Simulation summary

* Sr2Pt4Si2As in I-4m2: DFT (r2SCAN) mean Bader charge (Sr) 1.43 e, mean Bader charge (Pt) -1.08 e, mean Bader charge (Si) 0.84 e, mean Bader charge (As) -0.22 e
* intermetallic Sc2MoAg in P4/mmm: DFT (r2SCAN) mean Bader charge (Sc) 1.37 e, mean Bader charge (Mo) -1.53 e, mean Bader charge (Ag) -1.22 e
* francium lead fluoride FrPbF3 in R3c: DFT (r2SCAN) mean Bader charge (Fr) 0.93 e, mean Bader charge (Pb) 1.56 e, mean Bader charge (F) -0.83 e
* CsCO2F in P2_1/m: DFT (r2SCAN) mean Bader charge (Cs) 0.93 e, mean Bader charge (C) 2.35 e, mean Bader charge (O) -1.30 e, mean Bader charge (F) -0.67 e
* lead ruthenium chloride PbRuCl6 in C2/m: r2SCAN+rVV10 mean Bader charge (Pb) 1.38 e, mean Bader charge (Ru) 1.40 e, mean Bader charge (Cl) -0.46 e
* intermetallic EuCu in Pm-3m: DFT (r2SCAN) mean Bader charge (Eu) 1.11 e, mean Bader charge (Cu) -1.11 e
* intermetallic Rh3IrGa4 in P4/mmm: DFT (r2SCAN) mean Bader charge (Rh) -0.62 e, mean Bader charge (Ir) -1.02 e, mean Bader charge (Ga) 0.72 e
* Ba(NH3)(BH4)2 in Pnma: DFT (r2SCAN) mean Bader charge (Ba) 1.63 e, mean Bader charge (B) 1.77 e, mean Bader charge (N) -1.17 e, mean Bader charge (H) -0.36 e
* RbAgMg2F6 in P4/mmm: DFT (r2SCAN) mean Bader charge (Rb) 0.89 e, mean Bader charge (Ag) 0.81 e, mean Bader charge (Mg) 1.79 e, mean Bader charge (F) -0.88 e
* intermetallic V7Al in R-3m: DFT (r2SCAN) mean Bader charge (V) 0.05 e, mean Bader charge (Al) -0.37 e
* lanthanum palladium bromide LaPdBr in P-3m1: r2SCAN+rVV10 mean Bader charge (La) 1.72 e, mean Bader charge (Pd) -0.99 e, mean Bader charge (Br) -0.73 e
* AlHTe in P1: r2SCAN+rVV10 mean Bader charge (H) -0.01 e, mean Bader charge (Te) -1.33 e
* Sr3In2Al2 in C2/m: DFT (r2SCAN) mean Bader charge (Sr) 1.33 e, mean Bader charge (In) -1.36 e, mean Bader charge (Al) -0.64 e
* intermetallic La5MgAl3 in P6_3/mcm: DFT (r2SCAN) mean Bader charge (La) 0.88 e, mean Bader charge (Mg) 0.44 e, mean Bader charge (Al) -1.60 e
* LiAgCaI4 in Imma: r2SCAN+rVV10 mean Bader charge (Li) 0.91 e, mean Bader charge (Ag) 0.37 e, mean Bader charge (Ca) 1.52 e, mean Bader charge (I) -0.70 e
* lithium yttrium indium sulfide Li2YInS4 in P2/m: DFT (r2SCAN) mean Bader charge (Li) 0.91 e, mean Bader charge (Y) 2.03 e, mean Bader charge (In) 1.45 e, mean Bader charge (S) -1.33 e
* barium platinum indium oxide Ba2PtInO6 in R-3m: DFT (r2SCAN) mean Bader charge (Ba) 1.62 e, mean Bader charge (Pt) 1.75 e, mean Bader charge (In) 1.96 e, mean Bader charge (O) -1.16 e
* C16H16N2OS in P-1: r2SCAN+rVV10 mean Bader charge (C) 0.13 e, mean Bader charge (H) 0.11 e, mean Bader charge (O) -1.21 e, mean Bader charge (N) -1.32 e, mean Bader charge (S) 0.01 e
* samarium copper germanide SmCu2Ge2 in I4/mmm: DFT (r2SCAN) mean Bader charge (Sm) 1.56 e, mean Bader charge (Cu) -0.16 e, mean Bader charge (Ge) -0.62 e
* intermetallic Zr3TiAl8 in R3m: DFT (r2SCAN) mean Bader charge (Zr) 0.94 e, mean Bader charge (Ti) 0.89 e, mean Bader charge (Al) -0.46 e
* C11H14N4O9Zn in P-1: r2SCAN+rVV10 mean Bader charge (Zn) 1.36 e, mean Bader charge (C) 0.71 e, mean Bader charge (O) -1.26 e, mean Bader charge (N) -1.09 e, mean Bader charge (H) 0.47 e
* Ba6PuO8 in Fm-3m: r2SCAN+U mean Bader charge (Ba) 1.51 e, mean Bader charge (Pu) 2.33 e, mean Bader charge (O) -1.42 e
* intermetallic MgNiGa2 in Cmcm: DFT (r2SCAN) mean Bader charge (Mg) 1.60 e, mean Bader charge (Ni) -1.09 e, mean Bader charge (Ga) -0.26 e
* Na3SbSe3 in P2_13: r2SCAN+rVV10 mean Bader charge (Na) 0.85 e, mean Bader charge (Sb) 0.86 e, mean Bader charge (Se) -1.14 e
* C16H14 in P2_1: r2SCAN+rVV10 mean Bader charge (C) -0.05 e, mean Bader charge (H) 0.05 e
* intermetallic Mg2HfPd3 in Cmmm: DFT (r2SCAN) mean Bader charge (Mg) 1.58 e, mean Bader charge (Hf) 1.65 e, mean Bader charge (Pd) -1.61 e
* titanium nickel phosphide Ti5Ni4P4 in I4/m: DFT (r2SCAN) mean Bader charge (Ti) 1.27 e, mean Bader charge (Ni) -0.14 e, mean Bader charge (P) -1.45 e
* CaNbO4 in P-1: DFT (r2SCAN) mean Bader charge (Ca) 1.65 e, mean Bader charge (Nb) 2.80 e, mean Bader charge (O) -1.11 e
* CoTa3(PO4)6 in P1: r2SCAN+U mean Bader charge (Co) 1.97 e, mean Bader charge (Ta) 3.18 e, mean Bader charge (P) 3.92 e, mean Bader charge (O) -1.46 e
* lead platinum neptunium oxide PbPtNpO6 in P-31c: DFT (r2SCAN) mean Bader charge (Pb) 1.56 e, mean Bader charge (Pt) 1.60 e, mean Bader charge (Np) 2.76 e, mean Bader charge (O) -0.99 e
* lanthanum palladium germanide La4PdGe in Pmmn: DFT (r2SCAN) mean Bader charge (La) 0.90 e, mean Bader charge (Pd) -1.80 e, mean Bader charge (Ge) -1.80 e
* intermetallic TiMo8 in I4/mmm: DFT (r2SCAN) mean Bader charge (Ti) 1.19 e, mean Bader charge (Mo) -0.15 e